Computed values

harmonic transition-state theory on r2SCAN+rVV10//rev-vdW-DF2 predicts that MoF6* → MoF5* + F* on Mo(110) with 7.1 × 10¹⁴ F atoms/cm² present beforehand (1.12 nm² cell) (remark: the same calculation in rev-vdW-DF2 missed its lab check on clean surfaces' barriers; the layer rearranges into a higher form than its reference, and a lower one may exist; no saddle, as the path falls straight to the products; further bonds break past the saddle) has a log10 of the reactive sticking coefficient at 300 °C, neglecting site blocking by the layer of 0.0.